{"compound": "anatase polymorph of TiO₂ doped substitutionally with 1 B (for Ti) and interstitially with 1 H per 8 formula units", "system": "lowest arrangement found, stress-free", "method": "DFT (LDA)", "remark": "the same calculation in r2SCAN+rVV10 missed its lab check; these methods wrongly put other TiO2 phases below rutile", "total energy referenced to the rutile polymorph [meV per formula unit]": 11.6}
{"compound": "anatase polymorph of TiO₂ doped substitutionally with 2 Ga (for Ti) and interstitially with 2 H per 8 formula units", "system": "lowest arrangement found, stress-free", "method": "DFT (LDA)", "remark": "the same calculation in r2SCAN+rVV10 missed its lab check; these methods wrongly put other TiO2 phases below rutile", "total energy referenced to the rutile polymorph [meV per formula unit]": 24.3}